Computed values

At the r2SCAN+rVV10 level, a top Al atom (originally bonded to 3 F and 3 O) carrying 1 py (py = pyridine) on fluorinated α-Al₂O₃(0001) with 10.2×10¹⁴ F/cm² (rebuilt surface, 1.37 nm² simulation cell) (remark: a state may be metastable; the starting site has a lower form; the surface has many rebuilt forms, and lower ones may exist) shows a Bader charge of the Al atom of 2.60 e, a total Bader charge of the ligands of 0.08 e, an outward displacement of the Al atom of -0.03 Å, a length of the Al atom's shortest bond to the surface of 1.78 Å and a number of the Al atom's remaining bonds to the surface of 5.